Formula; Case; Method; Remark; Smallest Al-Al separation within the cluster [angstrom]; Nearest-neighbor distance to a surface F atom [angstrom]; qB(cluster) [e]; sum of the Hirshfeld spin moments of the cluster atoms [μB]; Binding energy of the cluster to the surface, relative to the free cluster in the same frozen geometry (positive if bound) [eV]
a 3-atom Al cluster on TiN(111), with a full layer of F in the places of the next N; lowest heaped or upright form; r²SCAN+rVV10; an idealized termination; 2.48; 1.80; 1.02; 0.0; 0.52